Computed values

Crystal, Space group, Method, Net magnetic moment [μB/atom]
SrTiGeO5, P21/c, r2SCAN meta-GGA, 0.00
ilmenite CdSnO3, -, r²SCAN+U, 0.00